## Nb<sub>2</sub>S<sub>9</sub>(10-1) in No. 2, S-terminated, with S, S, S, S, S and 2 S beneath, from the bulk band edges
HSE results
electron affinity: 3.58 eV

## manganese antimony telluride(001) in No. 12, Te-terminated, with Sb, Te and Mn beneath, from the bulk band edges
HSE results
electron affinity: 3.95 eV

## BaVSi<sub>2</sub>O<sub>7</sub>(101) in No. 87, O-terminated, with O and V beneath, from the bulk band edges
r2SCAN+U results
electron affinity: 4.06 eV

## RbBaPS<sub>4</sub>(100) in No. 62, RbS<sub>2</sub>-terminated, with Ba beneath, from the bulk band edges
HSE results
electron affinity: 2.02 eV

## SrGa2O4 in P21/c, (010) surface, ending in O over 2 O, from the bulk band edges
HSE results
electron affinity: 3.31 eV

## Zn2Ge2AsP3 in C2, (11-1) surface, ending in ZnGeAsP over ZnGeP2, from the bulk band edges
r²SCAN results
electron affinity: 4.01 eV

## Mg<sub>3</sub>IrO<sub>6</sub>(11-20) in No. 148, O-terminated, with 2 Mg beneath, from the bulk band edges
r²SCAN results
electron affinity: 5.10 eV

## Cu2ZnGeSe4 in I-4, (110) surface, ending in CuZnSe2 over CuGeSe2, from the bulk band edges
HSE results
electron affinity: 5.24 eV

## FeRuO<sub>4</sub>(11-1) in No. 14, O-terminated, with FeRuO<sub>2</sub> beneath, from the bulk band edges
HSE results
electron affinity: 6.03 eV

## strontium zinc tungstate(100) in No. 87, O-terminated, with O beneath, from the bulk band edges
r²SCAN results
electron affinity: 3.11 eV

## Ba2YCu5S6 in C2/m, (010) surface, ending in Ba2YCu5S6 over Ba2YCu5S6, from the bulk band edges
HSE results
electron affinity: 2.73 eV

## GeSiS<sub>3</sub>(110) in No. 14, Ge-terminated, with 2 S beneath, from the bulk band edges
HSE results
electron affinity: 3.08 eV